With PET-MAD-S 1.6 (machine-learned potential), we obtain for La4PtAu3Ge8 in Cm a bulk modulus B of 79 GPa.